{"formula": "Hf2Sb(001) surface", "sg": "I4/mmm", "case": "film 4.7 angstroms in thickness", "xc": "PET-OMat-S (machine-learned potential)", "surface energy γ [J/m^2]": 1.98}
{"formula": "ordered In0.5Ga0.5As(100) surface", "sg": "P-4m2", "case": "film 10.4 angstroms in thickness", "xc": "PBEsol", "surface energy γ [J/m^2]": 0.59}
{"formula": "Ti2WRu(110) surface", "sg": "P4/mmm", "case": "film 6.5 angstroms in thickness", "xc": "r2SCAN", "surface energy γ [J/m^2]": 2.87}
{"formula": "lead dioxide(100) surface", "sg": "Pnma", "case": "film 4.1 angstroms in thickness", "xc": "WC", "surface energy γ [J/m^2]": 0.58}
{"formula": "Ca2CuFeO3S(100) surface", "sg": "P4/nmm", "case": "film 7.5 angstroms in thickness", "xc": "r2SCAN", "surface energy γ [J/m^2]": 0.87}
{"formula": "RaMg2S3", "sg": "Immm", "case": "(010) surface, 13.0 Å film", "xc": "HSE06", "surface energy γ [J/m^2]": 0.44}
{"formula": "Ga3N2P(11-20) surface", "sg": "P3m1", "case": "film 5.1 angstroms in thickness", "xc": "r2SCAN+D3(BJ)-ATM", "surface energy γ [J/m^2]": 1.14}
{"formula": "RbSrSb", "sg": "P4/nmm", "case": "(100) surface, 11.2 Å film", "xc": "HSE06", "surface energy γ [J/m^2]": 0.36}